Computed values

When the reaction SiCH3* → CH3* + Si* on Ni/Si-terminated NiSi(111) is calculated with rev-vdW-DF2 (remark: this method missed its lab check), the barrier height from the adsorbed reactant to the transition state is 1.18 eV. We ran transition-state theory on HSE06-D3(BJ)//r2SCAN+rVV10 on the reaction [C2H3O2]* + HfCp2Me2 → Me* + [C2H3O2]Hf(C5H5)2Me (HfCp2Me2 = bis(cyclopentadienyl)dimethylhafnium) at a full inhibitor layer of acetic acid (bound by AcOH + OH* → C2H3O2* + H2O; 3.4 per nm²), less one molecule per cell, on OH-terminated amorphous SiO$_{2}$ (4.1 OH nm⁻²) (1.45 nm² cell, gas at 10 Pa) (remark: not checked against measurements; from a constrained structure, not a true saddle; one patch of a glass that a learned potential made; the slab has a lower form; the true top may be higher; with estimated vibrations) and found that its base-10 logarithm of the unimolecular rate constant from the adsorbed state in s⁻¹ at 250 °C is -5.3.